Computed values

vdW-DF-cx gives Ca4ZnO5 (space group I4) an electron band mass of 0.41 m₀. SCAN+rVV10 predicts that La3AsO6 (space group R-3) has an electron band mass of 1.65 m₀. r2SCAN-L gives Cs2CaClI3 (space group Immm) an electron band mass of 0.61 m₀. PBEsol+D3(BJ) predicts that LuSbCl6 (space group C2) (remark: doubtful) has an electron band mass of 2.55 m₀. r2SCAN+D3(BJ) predicts that ordered Al0.5Ga0.5TaO4 (space group Cm) (remark: doubtful) has an electron band mass of 1.37 m₀. DFT (r2SCAN) gives Ba4SrN2S2 (space group C2/m) an electron band mass of 0.36 m₀. DFT (r2SCAN) predicts that ordered MgTe0.25S0.5Se0.25 (space group Pmm2) has an electron band mass of 0.29 m₀. DFT (PBEsol) gives Li2CdSiSe2STe (space group Cm) an electron band mass of 0.19 m₀. DFT (r2SCAN) predicts that Lu2S2Te (space group P-3m1) has an electron band mass of 0.40 m₀. TASK gives ordered Sn0.2Ge0.8Se0.4Te0.6 (space group Cm) an electron band mass of 0.13 m₀. r2SCAN+D3(BJ) predicts that MgNb2O6 (space group P2_1/c) (remark: doubtful) has an electron band mass of 1.65 m₀. DFT (r2SCAN) predicts that ordered Sn0.25Ge0.75S2 (space group C2) has an electron band mass of 0.52 m₀. DFT (r2SCAN) predicts that Sr2CaO3 (space group P-3m1) has an electron band mass of 0.53 m₀. rVV10 gives InSiS3 (space group P-31m) an electron band mass of 0.18 m₀. DFT (PBEsol) gives Cd3PbSeTe3 (space group R3m) an electron band mass of 0.20 m₀. r2SCAN+D3(BJ) gives TlGaO2Cl2 (space group C2/c) an electron band mass of 0.31 m₀.